Calculated properties

theta-Al2O3, Hf_Al-Hf_Al complex, charge +1, spin 1/2, on the Al site with 6 O at a mean 1.93 Å and the Al site with 6 O at a mean 1.93 Å, about Cs symmetry, nucleus: O with 2 Al at 1.79 to 1.94 Å and 2 Hf at 2.15 to 2.16 Å, 2.15 Å from the atom with the most spin by r²SCAN on HSE06 geometries → oxygen-17 quadrupole coupling constant (QCC) -1.69 MHz, spin density integrated over the atom's Voronoi cell 0.066 electrons